Computed values

[r²SCAN+rVV10] (111)-oriented TiN with one NH on every N site of the next growth layer, surface N atom (bonded to 3 Ti, and to Ga of the adsorbate; level with the adsorbate-free surface's top heavy atom) beside the adsorbed product of the step N-H* + GaMe3 → N-GaMe2* + CH4, θ = 1.08 nm⁻² (remark: an idealized termination; the product may have lower forms): N-Ti bond length (min) = 1.95 Å, largest bonded N–Ti distance = 2.04 Å, interatomic distance of the N-Ga bond (substrate to adsorbate) = 1.95 Å